DFT results

When a neutral N vacancy (next to 2 Mo, 1 Ti and 3 Zr) in Zr3TiMo2N6 (P-1) (36-atom cell, from the pure elements) is calculated with MS-B86bl (remark: doubtful: it includes the strain energy of another functional's geometry), the defect formation enthalpy ΔH$_f$ is 2.6 eV.

When Mo substituting for Al in Co2AlSi2 (P-3m1) (1 in 6) is calculated with MACE-MPA-0 (machine-learned potential), the substitution energy is 2.4 eV.

We ran HSE06 on CuHgF5 (C2/m) (remark: doubtful) and found that its computed maximum gap around the Fermi energy is 2.352 eV.

When a neutral Cd vacancy (site 1 of 4) in Cd2ZnS2Te (P3m1) (36-atom cell, from the pure elements) is calculated with PBEsol, the defect formation enthalpy ΔH$_f$ is 3.3 eV.

We ran PBEsol on NbMnFeAl (F$\bar{4}$3m) and found that its N(E) within ~0.4 eV of E$_F$ is 0.925 states/eV per atom, its degree of spin polarisation around E$_F$ is -53.33 % and its max. atomic spin moment m$_s$ is 0.680 μB.

When MgSc$_2$Pd$_4$Sn (R$\bar{3}$m) is calculated with r2SCAN, the mean atomic volume is 17 Å3/atom.

When BaSrLa8Mg2 (I4/mmm) is calculated with SevenNet-l3i5 (machine-learned potential), the VRH shear modulus G is 5.89 GPa, the VRH Young's modulus is 16.37 GPa, the maximum zone-centre phonon frequency ω$_{max}$ of the modelled cell is 157.3 1/cm, the SrLa$_4$Mg–BaLa$_4$Mg mixing energy (P4/mmm endmembers as reference) is -1.997 meV per atom, the Hill-averaged Poisson ratio is 0.390 and the longitudinal sound velocity v$_l$ (polycrystalline) is 2.526 km/s.

When neutral $\mathrm{V_{Y}}$ in YGaSe$_2$ (R$\bar{3}$m) (28-site supercell) is calculated with r2SCAN, the mean radial displacement of the defect's first coordination shell (positive outward) is 0.216 angstrom and the maximum displacement of a host atom from its unrelaxed position is 0.344 angstrom.

We ran r²SCAN+SOC on $\mathrm{Pd_{Co}}$ (site 2 of 2) in Co$_2$NiCuAl$_4$ (Pmm2) (substituted fraction x = 1/8) and found that its N(E) within ~0.4 eV of E$_F$ is 0.388 states/eV per atom.

When MgCdZn$_4$O$_6$ (C2/m) is calculated with HLE16, the electron band mass is 0.27 m_e.

When neutral $\mathrm{Te_{Ti}}$ in a sheet of TiGeTe$_4$ (36-atom simulation cell, with respect to the elemental phases) is calculated with PET-MAD-S 1.6+D3(BJ) (machine-learned potential), the defect formation enthalpy ΔH$_f$ is 3.9 eV.

We ran r2SCAN on ScZr$_4$Co$_5$ (P4/mmm) and found that its net spin moment is 0.4 μB per atom.

We ran r2SCAN on the (100) surface plane of TaNb$_6$ (I4/mmm) (4.9-Å-thick slab) and found that its work function Φ is 3.7 eV.

When the (11$\bar{2}$0) surface plane of RuO$_3$ (P6$_3$22) (4.7-Å-thick slab) is calculated with r2SCAN, the E$_{surf}$ is 0.7 J/m^2.

We ran HSE06 on a neutral Mn-on-Ag antisite in MnAgAl2 (P4/mmm) (32-atom cell) and found that its N(E) within ~0.4 eV of E$_F$ is 0.265 states/eV per atom, its degree of spin polarisation around E$_F$ is -12.71 %, its net spin magnetic moment per cell is 30.34 μB and its max. atomic spin moment m$_s$ is 4.201 μB.

When K substituting for Sr (12-fold site) in Sr2Mg5Si3 (Cmm2) (1 in 6) is calculated with r2SCAN, the N(E) within ~0.4 eV of E$_F$ is 0.262 states/eV per atom.